DFT results

At the r2SCAN+rVV10 level, Ca_Mo in rhombohedral MoS2 shows a Q_Bader(Ca), q = 0 of 1.34 e, a Q_Bader(Ca), q = -1 of 1.32 e and a Q_Bader(Ca), q = -2 of 1.31 e.